crystal & space group & system & theory & remark & result \\
\hline
amorphous ZrSiO4 & - & reaction Zr-O + NH3 → Zr-NH2 + H-O of one molecule with one Zr-O bond, at one 1.98 Å bond picked for a low transition state, with the attacked Zr bonded to 6 O, and the leaving O to 2 Zr at an angle of 103° to the bond, in the product & r²SCAN+rVV10 & a learned potential made the glass; other bonds change too; the attacked bond doesn't fully break & Bader charge of the attacked Zr 2.68 e; Bader charge of the leaving O -1.34 e; Bader charge of the molecule's N -1.40 e; Bader charge of the transferred H 0.67 e \\
O on N's site with added H near the interface of Al2O3 on GaN(0001) & - & at a depth of 4.1 Å in GaN, measured from interface 1 between its Ga face (0001) and Al$_{2}$O$_{3}$ & HISS & one site in one model; the passivant doesn't stay bonded at the defect; not checked against measurements & binding energy (positive if bound) relative to a free H atom (Fermi level at the CBM of GaN) 1.97 eV \\
amorphous In-Ga-Zn oxide (In:Ga:Zn = 3:1:1) & - & In atom (bonded to 5 O; 3.10 Å from the defect) at an O vacancy (charge +2; the missing O was bonded to 2 In, 1 Ga and 1 Zn; nearest metals Zn at 2.3 Å, In at 2.5 Å, In at 2.7 Å, Ga at 2.9 Å and In at 3.1 Å) & DFT (r2SCAN) & not checked against measurements; a learned potential made the glass; without the cell's charged background, about 0.2 eV higher per unit of positive charge; with the core hole its sign may differ & initial-state In 1s binding-energy shift (relative to its element's mean in the defect-free film) 0.53 eV; initial-state In 1s binding-energy shift (relative to the same atom without the defect) 0.07 eV \\
Hf(cyclo[CCHCHCHCH])Cl adsorbed on Hf/N-terminated HfN(100) & - & - & RPBE//rev-vdW-DF2 & the same calculation in rev-vdW-DF2 missed its lab check & formation energy (against Hf(s), CH4(g), HCl(g) and H2(g)) 3.86 eV \\
the reaction cyclo[CCH2CHCHCHCH2CH2CH]* → cyclo[CCHCH2CH2CHCHCHCH]* + H* on Al/Cu-terminated θ-CuAl2(101) & - & - & optB88-vdW//rev-vdW-DF2 & not checked against measurements & reaction energy (each species adsorbed separately) 0.24 eV \\
amorphous In-Ga-Zn-O (In:Ga:Zn = 2:1:1) & - & In atom (neighbours O at 2.07, 2.14, 2.16 and 2.20 Å; H at 1.80 Å; nearest metal Ga at 3.03 Å; 1.8 Å from the defect) at an O vacancy holding two H (charge 0; as two H on metals; the missing O was bonded to 3 In; nearest metals In at 1.9 Å, In at 2.1 Å, In at 2.3 Å, In at 3.1 Å and Ga at 3.4 Å) & HSE06 ΔSCF on r²SCAN geometries & not checked against measurements; a learned potential made the glass & core-level In 3d binding-energy shift (relative to its element's mean in the defect-free film) 0.23 eV \\
gaseous Ag(MeCp) & - & name: (methylcyclopentadienyl)silver & binary-encounter-Bethe (BEB) theory on G0W0 levels//ωB97X-D3(BJ) & not checked against measurements & electron-impact ionization rate coefficient (Maxwellian electrons, kT = 2 eV) 1.6e-15 m³/s; electron-impact ionization rate coefficient (Maxwellian electrons, kT = 3 eV) 8.8e-15 m³/s; electron-impact ionization rate coefficient (Maxwellian electrons, kT = 5 eV) 4.2e-14 m³/s; electron-impact ionization rate coefficient (Maxwellian electrons, kT = 10 eV) 1.8e-13 m³/s \\
amorphous indium gallium oxide with an atomic In:Ga ratio of 1:5 & - & Ga atom (bonded to 4 O at 1.82 to 1.88 Å) (the lower in coupling of 2 such), pristine structure from quench run 5 & LAK on r²SCAN geometries & such values missed their lab check; a learned potential made the glass & quadrupole coupling C_Q of ⁷¹Ga 14.5 MHz \\
a bilayer of ZrSSe (S-Zr-Se from the bottom) on GaSe in AbbA AcB stacking & - & sites lettered from the bottom, anions in capitals, strained to a common lattice & HSE06-D3(BJ) on r²SCAN+rVV10 geometries & not checked against measurements & electrostatic potential step (vacuum above minus below) -139.3 mV \\
excess nitrogen atom in a-Ti$_{35}$Al$_{15}$N$_{50}$ & - & in one cell, at the most stable site, with nearby atoms Al 1.88, Ti 2.05, Ti 2.08, Ti 2.09, Ti 2.09 Å away, without zero-point energy & RPBE on rescaled r²SCAN geometries & not checked against measurements; a learned potential made the glass & solution energy at the most stable site (per atom, from N2 gas) -1.29 eV \\
alpha-Al2O3 & R-3c & Pt on Al's site, charge -3, Pt relaxed off the site, no free-carrier scattering, averaged over directions & PBEsol (partly with r²SCAN force constants) + T-matrix and Boltzmann transport & the same calculation in r2SCAN missed its lab check on dopants that give free carriers; the defect's scattering is probably a little low; may not be converged in the phonon mesh; rough, as it's largely extrapolated to long waves & lattice thermal conductivity at 300 K (1e21 defects/cm³) 6.45 W/(m K) \\
cubic ordered Mg$_{0.75}$Cd$_{0.25}$Te & No. 215 & Si on the Te site (Si$_\text{Te}$), ordered phase of the alloy & DD-RSH-CAM & - & emission width at 300 K (hole capture at charge -1) 0.39 eV \\
clean (111) surface of Cu$_{2}$O & - & C atom (bonded to O and Mo, and to O and 2 Cu of the surface) of intact adsorbed Mo(CO)6, 0.81 nm⁻² coverage & HSE06 ΔSCF on r²SCAN+rVV10 geometries & not checked against measurements; another termination may be more stable; the surface is metastable, as it has a lower form; partly dissociated, with a bond stretched by over 18%; includes a rearrangement of the slab; a bond of the surface opens; less sure, as electrons probably drifted into a level that the hole pulls down & core-level C 1s binding-energy shift (relative to C bonded to O and Mo in gaseous hexacarbonylmolybdenum) -0.94 eV \\
a 5-atom Bi cluster on Pt(111) & - & lowest form found, unreacted with the surface & RPBE & the same calculation in r2SCAN+rVV10 missed its lab check; a larger cell may hold a lower, longer shape & binding energy per atom against isolated adatoms (positive if bound) -0.47 eV; energy to detach one atom as an isolated adatom -0.88 eV; binding energy per atom against free atoms (positive if bound) 3.38 eV; energy to split into adsorbed clusters of 3 and 2 atoms -0.93 eV \\
the gas-phase ligand exchange MoOCl3 + Al(C2H5)3 → MoO(C2H5)Cl2 + Al(C2H5)2Cl & - & - & ωB97X-D3(BJ) & - & Mo-C distance (new bond in the first product) 2.08 Å; Mo-C Mayer bond order (new bond in the first product) 1.09; Hirshfeld charge on the Mo in the first product 0.74 e; Al-Cl distance (new bond in the second product) 2.11 Å; Al-Cl Mayer bond order (new bond in the second product) 1.14; Hirshfeld charge on the Al in the second product 0.56 e \\
trigonal Al$_{3}$Pd$_{2}$ & No. 164 & O interstitial defect (O$_\text{i}$), with one palladium atom dislodged from its original site & LAK + defect scattering theory & not checked against measurements; less reliable, as a host atom has left its site & residual resistivity in the dilute limit (averaged over directions) 28.7 μΩ cm per at.% \\
gaseous PbBr & - & name: lead monobromide & G0W0@ωB97X-D3(BJ)//ωB97X-D3(BJ) & not checked against measurements & binding energy of occupied level 1 (counted from the highest, with levels of like energy grouped) 6.9 eV; binding energy of occupied level 2 (counted from the highest, with levels of like energy grouped) 10.3 eV; binding energy of occupied level 3 (counted from the highest, with levels of like energy grouped) 10.4 eV; binding energy of occupied level 4 (counted from the highest, with levels of like energy grouped) 10.6 eV; binding energy of occupied level 5 (counted from the highest, with levels of like energy grouped) 15.5 eV; binding energy of occupied level 6 (counted from the highest, with levels of like energy grouped) 16.3 eV \\
bare CoO(100) & - & reaction Co(CF3COO)* + CF3COOH(g) → Co(CF3COO)2* + H* (on O) at a top Co atom (originally bonded to 5 O), 1.42 nm² cell & r²SCAN+rVV10 & not checked against measurements; includes a rearrangement of the surface & reaction energy of the ligand's uptake -1.56 eV \\
bare GaAs(110) & - & S atom (in SH; bonded to H, and to Ga of the surface) of the adsorbed product of the step H2S → SH* + H* (H2S dissociates at a bond to H), coverage 0.74 per nm² & HSE06 ΔSCF on r²SCAN+rVV10 geometries & not checked against measurements; the product may have lower forms & core-level S 2p3/2 binding-energy shift (relative to S bonded to 2 H in gaseous H2S) -3.91 eV \\
Si at an Ta site in a-Ir$_{45}$Ta$_{55}$ & - & mean of the per-site values & PBEsol on r²SCAN geometries & not checked against measurements; a learned potential made the glass; only 2 sites gave a value; sites were chosen for an easy hop of the host's atom & binding energy to a neighbouring Ta vacancy (positive if they attract) -0.65 eV; barrier to hop into a neighbouring Ta vacancy 0.50 eV \\
vitreous Al$_{3}$O$_{3}$N & - & reaction Al-O + H2 → Al-H + H-O of one molecule with one Al-O bond, attack at Al bearing 3 O and 1 N, one 1.84 Å bond chosen as representative, leaving O attached to 3 Al with its other bonds 112° and 141° from it & PBE0-D3(BJ) on r²SCAN+rVV10 geometries & a learned potential made the glass & theoretical gap of the cell at Γ (before the molecule comes) 5.61 eV \\
Si–O bond hydrolysis of Si(OH)F$_{2}$-OH in water & - & microsolvated by 3 additional waters, in pure water, associative channel & LC-ωPBE-D3(BJ)/SMD//B3LYP-D4 & this method missed its lab check & Gibbs energy of the first intermediate relative to the separated reactants (adduct, 25 °C) 15.7 kJ/mol; Gibbs energy of the second transition state relative to the separated reactants (H transfer, 25 °C) 26.1 kJ/mol; Gibbs energy of the second intermediate relative to the separated reactants (adduct, 25 °C) 26.6 kJ/mol; Gibbs energy of the third transition state relative to the separated reactants (H transfer, 25 °C) 26.0 kJ/mol; Gibbs energy of the third intermediate relative to the separated reactants (adduct, 25 °C) 16.4 kJ/mol \\
vitreous WO$_{3}$ & - & reaction W-O + NH3 → W-NH2 + H-O of one molecule with one W-O bond, typical W–O site, d = 1.7 Å, attacked W coordinated by 5 O, leaving O coordinated by 1 W & transition-state theory on r²SCAN+rVV10 & not checked against measurements; a learned potential made the glass; its cells are open ones, with large voids; the attacked bond doesn't fully break; no tunnelling or back reaction & log10 of the prefactor in s⁻¹ (including the zero-point term, 25 °C) 16.2; log10 of the prefactor in s⁻¹ (including the zero-point term, 400 °C) 14.7; log10 of the prefactor in s⁻¹ (including the zero-point term, 900 °C) 14.3 \\
α-cristobalite SiO$_{2}$(101) slab bearing 4.9 single silanols (≡Si-OH) per square nanometer of surface & - & band of the Si-O stretch of OH bonded to Si (mixed with the bend of OH bonded to Si; motion of the slab's own bonds; the higher in wavenumber of 2 such; 2 modes per cell) at the reacting site before the step O-H* + Hf(MeCp)2Me(OMe) → O-Hf(MeCp)2Me* + MeOH, 1.6 nm² per periodic cell & rev-vdW-DF2 & not checked against measurements & infrared intensity (per cell, field normal to the surface) 9.3 km/mol \\